r²SCAN+rVV10 with HSE06 band edges run on cubic Sc2O3(100) covered by NaCl-type NaH(100) finished: valence band offset E_v(NaH) − E_v(Sc2O3) = 0.932 eV, conduction band offset E_c(NaH) − E_c(Sc2O3) = 0.142 eV
r2SCAN run on Ti5WOsB6 (space group C2/m) finished: V/N = 10.6 A^3/atom
r²SCAN with HSE06 band edges run on Sr3Pt in contact with amorphous HfO2 (remark: a learned potential made the glass; doubtful) finished: Φ_Bp = 4.66 eV
r²SCAN+rVV10 with HSE06 band edges run on wurtzite-derived Zn2PN3(100) covered by hexagonal K3P(10-10), lattice match 2 finished: valence band offset E_v(K3P) − E_v(Zn2PN3) = 1.88 eV, conduction band offset E_c(K3P) − E_c(Zn2PN3) = -1.46 eV
r²SCAN+rVV10 with HSE06 band edges run on Fm-3m BaF2(110) on Pmc21 ScAlN2(110) [wurtzite (10-10)] finished: valence band offset E_v(BaF2) − E_v(ScAlN2) = -4.26 eV, conduction band offset E_c(BaF2) − E_c(ScAlN2) = 0.366 eV
r²SCAN+rVV10 with HSE06 band edges run on tetragonal BaTe3(100) covered by InSe(0001) (P6_3/mmc) finished: valence band offset E_v(InSe) − E_v(BaTe3) = 0.0391 eV, conduction band offset E_c(InSe) − E_c(BaTe3) = -0.222 eV
r²SCAN+rVV10 with HSE06 band edges run on P4/mmm NbRu(101) on P63mc AlN(11-20) (remark: this method failed a lab check: a barrier's change between two metals on one substrate) finished: Φ_Bn = 2.81 eV, Φ_Bp = 2.83 eV
r²SCAN+rVV10 run on Pm-3m CsCl(110) on I4/mmm Sm2O2Te(103) finished: separation work = 0.409 J/m2, minimum distance across the interface d_min = 2.98 angstrom, interface dipole barrier = -1.35 eV
r2SCAN run on Zr5Si3 contact on BAs(110) finished: interface energy per unit area = 0.727 J/m2
r²SCAN+rVV10 run on Fm-3m Co2MnSi(110) on P63/m Si3N4(10-10) (remark: this method failed a lab check: work of separation) finished: separation work = 2.63 J/m2
r²SCAN+rVV10 run on hexagonal La(0001) on cubic BAs(111)B, lattice match 2 (remark: this method failed a lab check: work of separation) finished: separation work = 2.61 J/m2
r2SCAN run on CrB-type TaB finished: rigidity modulus = 228 GPa, Young's modulus = 547 GPa
HSE06+SOC run on AlxGa1−xN (x = 0.625)/AlxGa1−xN (x = 0.75) heterojunction (substrate: Al0.3125Ga0.6875N(0001)) finished: conduction band offset E_c(Al0.75Ga0.25N) − E_c(Al0.625Ga0.375N) = 0.187 eV, theoretical bandgap of Al0.625Ga0.375N = 4.46 eV, theoretical bandgap of Al0.75Ga0.25N = 4.70 eV
r²SCAN with HSE06 band edges run on YGe on Si(110) finished: Φ_Bn = 0.239 eV, Φ_Bp = 0.880 eV
r2SCAN run on Pt3Au in contact with amorphous Al2O3 (remark: a learned potential made the glass) finished: metal work function after separation from the dielectric = 5.32 eV, rigid work of separation = 0.904 J/m2
r²SCAN+rVV10 with HSE06 band edges run on vertical HfSe2/SiH heterostructure of monolayers finished: conduction band offset E_c(HfSe2) − E_c(SiH) = -2.12 eV
G₀W₀@r²SCAN run on SiO2 (space group Pna21) finished: theoretical spin-orbit-corrected G0W0 minimum direct gap = 9.73 eV, smallest vertical gap minus band gap by single-shot GW including spin-orbit effects = 0.00 eV
r²SCAN+rVV10 with HSE06 band edges run on hexagonal BN(0001) covered by cubic KCl(100) finished: valence band offset E_v(KCl) − E_v(BN) = -0.360 eV, conduction band offset E_c(KCl) − E_c(BN) = 0.717 eV
r²SCAN+rVV10 with HSE06 band edges run on orthorhombic ZnSiN2(010) contacted by TaN(10-11) (P-62m) (remark: this method failed a lab check: a barrier's change between two metals on one substrate) finished: Φ_Bn = 1.61 eV, Φ_Bp = 3.27 eV
r²SCAN+rVV10 run on cubic CaS(100) on cubic ScF3(100) finished: separation work = 0.868 J/m2, minimum distance across the interface d_min = 2.22 angstrom, interface dipole barrier = -2.08 eV
r²SCAN+rVV10 run on tetragonal Ti5Se4(100) on tetragonal SnO2(110) finished: minimum distance across the interface d_min = 1.76 angstrom, interface dipole barrier = -2.46 eV
r2SCAN run on CaIr in contact with amorphous HfO2 (remark: a learned potential made the glass; this method failed a lab check: effective work function on HfO₂) finished: EWF = 3.36 eV
r²SCAN+rVV10 run on I4/mmm In(101) on P63/mmc K3Sb(10-10), fit 2 finished: minimum distance across the interface d_min = 2.87 angstrom, interface dipole barrier = 2.43 eV
r2SCAN run on Y2ScAlO6 (space group P42), (110) surface finished: specific surface energy = 1.30 J/m2